Task: estimate the r2SCAN result for Y2Rh3Ge (space group R-3m).
Answer: calculated band gap 0.0 eV

Task: estimate the HSE06 result for pseudobrookite iron(III) titanate.
Answer: calculated band gap 3.6 eV
In experiments on it, the band gap is 2.2 eV (n-type).

Q: What does HSE06+D3 give for diarsenic trisulfide (space group Pnma)?
A: The calculated band gap is 1.8 eV.
Measurements on As2S3 (amorphous) find an optical gap of 2.41 eV (295 K, Tauc plot).

Task: estimate the HSE06 result for Cd2ZnO3 (space group Imm2).
Answer: calculated band gap 1.3 eV